## AuTiSe3 (space group C2/m), no spin
r2SCAN+rVV10 results
formation energy: -0.73 eV atom⁻¹

## Ag1 Ba1 In1 P2 (space group I-4m2)
HSEsol results
formation energy: -0.59 eV atom⁻¹

## In2 Y3 (space group P4/mbm)
r²SCAN results
formation energy: -0.54 eV atom⁻¹

## Cu1 Fe1 O6 Sc2 (space group P2/m)
r2SCAN+U results
formation energy: -2.54 eV atom⁻¹